Calculated properties

tetragonal ZnGa₂O₄ (I-42d)
functional: r2SCAN
electron density-of-states effective mass: 0.27 m0
minimum directional electron effective mass: 0.27 m0
effective electron mass mn* in the direction of largest mass: 0.27 m0
interband spacing to the next-higher band at the electron band edge: 3.72 eV
valence-band DOS effective mass: 9.69 m0
lowest hole effective mass in any crystal direction: 4.39 m0

orthorhombic Ba₃I₅Cl (Amm2)
functional: r2SCAN
electronic dielectric constant: 4.00